Simulation summary

## Ru (space group P63/mmc), in uniaxial strain normal to (10-10), lateral lattice held
r²SCAN results
interatomic distance for the most elongated Ru–Ru neighbor pair under 0% tensile strain: 2.704 angstrom
interatomic distance for the most elongated Ru–Ru neighbor pair under 1.2% tensile strain: 2.729 angstrom
interatomic distance for the most elongated Ru–Ru neighbor pair under 3% tensile strain: 2.765 angstrom
interatomic distance for the most elongated Ru–Ru neighbor pair under 6% tensile strain: 2.827 angstrom
interatomic distance for the most elongated Ru–Ru neighbor pair under 9% tensile strain: 2.889 angstrom
interatomic distance for the most elongated Ru–Ru neighbor pair under 12% tensile strain: 2.951 angstrom

## RuAl (space group Pm-3m), one-dimensional strain normal to (100), laterally clamped
r²SCAN results
remark: run without spin, though a magnetic state lies lower at the highest stress
interatomic distance for the most elongated Ru–Ru neighbor pair under 0% tensile strain: 2.981 angstrom
interatomic distance for the most elongated Ru–Ru neighbor pair under 1.2% tensile strain: 3.017 angstrom
interatomic distance for the most elongated Ru–Ru neighbor pair under 3% tensile strain: 3.070 angstrom
interatomic distance for the most elongated Ru–Ru neighbor pair under 6% tensile strain: 3.160 angstrom
interatomic distance for the most elongated Ru–Ru neighbor pair under 9% tensile strain: 3.249 angstrom
interatomic distance for the most elongated Ru–Ru neighbor pair under 12% tensile strain: 3.339 angstrom